Simulation summary

| Crystal | Case | Functional | Shortest bond from adsorbate Al to surface Ni [Å] | Shortest bond from adsorbate Al to surface Al [Å] | Shortest bond from adsorbate Cl to surface Al [Å] | Longest Al-Cl bond length within the adsorbate [Å] |
|---|---|---|---|---|---|---|
| AlCl3 on NiAl(110) with mixed Al/Ni termination and an iPr-amd precoverage of 1.2 per nm² | 1.64 nm² cell, iPr-amd: N,N'-diisopropylacetamidinate | rev-vdW-DF2 | 2.34 | 3.04 | 2.60 | 2.27 |